We ran diffusion Monte Carlo on cohesion (with LDA's fixed nodes) on Na2BO3H [Pnma, #62] and found that its cohesive energy E_coh from diffusion quantum Monte Carlo is 4.73 eV atom⁻¹.
When the (110) surface of Ga2FeMn [Pmmm, #47] is calculated with r2SCAN, the WF is 4.51 eV.
We ran the RPA on formation and cohesion (on r2SCAN's orbitals) on YPd4Al8 [I4/mmm] and found that its RPA cohesive energy is 4.17 eV atom⁻¹ and its RPA energy of formation ΔE_f is -0.757 eV atom⁻¹.
When LaPd2Sb2 [P4/nmm] is calculated with r2SCAN, the magnetic moment is 0.00 Bohr magnetons per atom.
When Ge2Te3 [P-31m, #162] is calculated with r2SCAN, the volume per atom is 30.8 Å^3/atom.
When Ca4Hf4O11 [Pm] is calculated with r2SCAN, the shear modulus G is 90 GPa and the elastic modulus (E) is 225 GPa.
We ran r2SCAN on CuSrLi3N2 [Imma, #74] and found that its shear modulus G is 37 GPa and its elastic modulus (E) is 94 GPa.
When spinel tin(IV) nitride is calculated with HSE06, the calculated smallest direct gap is 1.77 eV, the density is 7.51 g/cm³ and the ΔE vs. competing phases is 237 meV per atom. In the lab, Sn3N4 (Fd-3m) shows a band gap of 1.55 eV (γ, spinel) and a density of 7.42 g/cm³ (γ, spinel).
We ran r2SCAN+rVV10 on GaLaSe2 [R-3m, #166] and found that its heat of formation is -1.43 eV atom⁻¹.
We ran r2SCAN on the (111) surface of Mo2W2V7 [C2/m, #12] and found that its surface energy γ is 2.99 J m⁻².
We ran r2SCAN on Fe3Ir8 [C2/m] and found that its volume per atom is 13.7 Å^3/atom.
When Zn5Pd4Sr2 [Fmmm, #69] is calculated with r2SCAN, the shear modulus G is 32 GPa and the elastic modulus (E) is 85 GPa.
When kesterite SnZnAg2Te4 is calculated with HSE06, the calculated smallest direct gap is 0.88 eV.
We ran PBE0 on Magnéli phase V5O9 [P-1] (remark: the magnetic order is undecided) and found that its magnetic moment is 0.50 Bohr magnetons per atom.
When Mo3Li2S4 [P1, #1] is calculated with r2SCAN, the shear modulus G is 38 GPa and the elastic modulus (E) is 98 GPa.
We ran r2SCAN on the (100) surface of L12 GaNi3 and found that its surface energy γ is 2.21 J m⁻².